Calculated properties

crystal & symmetry & case & functional & remark & relative energy vs. the Pm-3m polymorph [meV/atom] \\
\hline
KTaO3 & Pm-3m & started as P4mm & RPA@r2SCAN & doubtful: it includes the strain energy of another functional's geometry & -0.02 \\
Mg3ZnO4 & R-3m & - & DFT (r2SCAN) & - & 2.58 \\